Simulation summary

the first intermediate in the aqueous cleavage of the Al-As bond of Al(OH)2(H2O)-AsH2 (a cluster model of AlAs) by HF, 3 further explicit waters, etchant at 1 mol/L, a path on which the metal first binds the new group; at this point: with the bond whole and a new group other than water on the metal by B3LYP-D4/C-PCM -> d(Al–As) for the bond to the leaving group 2.445 Å, new Al–F bond length 1.711 Å, ∠(new ligand–central atom–leaving group) 113 degrees